- ScAlO3 perovskite (Pnma), (001) surface, 9.8 Å film: rigid-ion Morse (force field) surface energy 2.28 J/m2